Hf2Ti4SiGeO16 [I222] was studied in revTPSS (remark: doubtful: it includes the strain energy of another functional's geometry), where its energy relative to the composition-weighted average of HfTi2GeO8 and HfTi2SiO8 in their C222 forms equals -0.162 meV atom⁻¹.